Simulation summary

gaseous MoBr(CO)3, name: bromotricarbonylmolybdenum by ωB97X-D3(BJ) → Hirshfeld partial charge on molybdenum 0.42 e, Hirshfeld partial charge on bromine -0.23 e, min. signed Hirshfeld charge on one CO ligand -0.09 e, highest Hirshfeld charge on any carbonyl ligand -0.05 e, spin population (Hirshfeld) of the molybdenum atom 0.67, spin population (Hirshfeld) of the bromine atom 0.05
gaseous Mo(PF3)4⁺, doublet, cation of: tetrakis(trifluorophosphine)molybdenum by ωB97X-D3(BJ) → Hirshfeld partial charge on molybdenum 0.31 e, least positive Hirshfeld charge on one trifluorophosphine ligand 0.16 e, most positive Hirshfeld charge on one trifluorophosphine ligand 0.18 e, spin population (Hirshfeld) of the molybdenum atom 0.78, lowest Hirshfeld spin population on one trifluorophosphine ligand 0.02, highest Hirshfeld spin population on one trifluorophosphine ligand 0.09